Simulation summary

formula, space group, system, method, remark, result
Ba1 Mg2 O7 Si2, C2/c, p-type conduction, HSE06 + spin-orbit coupling, "The holes are so heavy that they may hop rather than move in bands, which the calculation assumes", highest power factor over relaxation time (300 K) 4.5 ×10¹⁰ W/(m K² s)
SiO2 with a Hf3Nb metal gate, -, -, r2SCAN, a learned potential made the glass; the effective work function missed its lab check, unrelaxed work of separation 2.613 J/m²